First-principles data

AlGa2N2As [I-4m2]; MACE-MPA-0 (machine-learned potential) (remark: doubtful: it relaxed to a cell whose proportions differ from the given one's by over 8%; without LO-TO splitting); highest zone-center phonon: 466 cm-1